r²SCAN predicts that V2MoC2 (R-3m, no. 166) (at the lattice parameters of ZrV2C2) has a calculated band gap of 0.00 eV.
r²SCAN predicts that In2Si (I4/mcm) (on the lattice of In2Al) has a resistivity times mean free path, ρλ (along c) of 7.414 10⁻¹⁶ Ω m².
PET-OMat-S (machine-learned potential) predicts that NiTi2Si2 (P4/mbm, no. 127) (remark: without LO-TO splitting) has a highest zone-center phonon frequency of 468 cm⁻¹.
PBEsol predicts that AlCoGe (P4/nmm, no. 129) ((110) plane strained biaxially by +1%) has a volume of 14.0 Å³ per atom.
r²SCAN gives TlKI2 (R3m, no. 160) a calculated band gap of 3.30 eV.
PET-MAD-S 1.6 (machine-learned potential) gives CuZnBaSi (R3m, no. 160) (remark: without LO-TO splitting) a highest zone-center phonon frequency of 300 cm⁻¹.
PBEsol+SOC gives NbHfSi2C4 (P3m1, no. 156) ((0001) plane strained biaxially by -0.75%) a density of states within about 0.2 eV of the Fermi level of 0.378 states/eV per atom.
HISS gives TlSrRbCl6 (P312, no. 149) (at the lattice parameters of CsSrTlCl6) a calculated band gap of 4.30 eV.
LDA gives SnS2 (Fd-3m, no. 227) (ε_[001] = -1.2%, uniaxial) a lowest optical phonon at the zone centre (negative if imaginary) of 58.59 cm⁻¹.
PBEsol predicts that B5PAsSb3 (R3m, no. 160) ((10-10) plane strained biaxially by +0.75%) (remark: without LO-TO splitting) has a highest zone-center phonon frequency of 739 cm⁻¹.
PBEsol predicts that WNi3Ga2 (P4/mmm) has a bulk modulus of 209 GPa.
TASK predicts that Lu3O4Br (P4/mmm, no. 123) (remark: doubtful) has a hole mass (harmonic mean over directions) of 1.180 m_e.